We ran the Bethe-Salpeter equation (on r2SCAN's bands) on KH$_{4}$ClF$_{4}$ [P2] (gap: G0W0) and found that its binding energy of the lowest singlet exciton by the Bethe-Salpeter equation is 2.074 eV, its height of the first bright exciton above the lowest singlet is 0.000 meV, its separation of the lowest singlet from the first that isn't dark is 0.000 meV, its total oscillator strength of the first bright exciton is 0.95 per nm³, its best-polarised oscillator strength of the first bright exciton is 2.9 per nm³ and its height of the lowest singlet exciton above the lowest triplet is 266.6 meV.